{"compound": "Si dangling bond (backed by three O) with added F near the interface of nitrided SiO2 on Si(001)", "system": "a-SiO2 side of interface 1, d = 5.9 Å", "method": "r2SCAN", "remark": "one site in one model; shallow levels aren't counted; a lower structure may be missing", "stable defect charge state q from VBM to CBM of Si [e]": 0.00}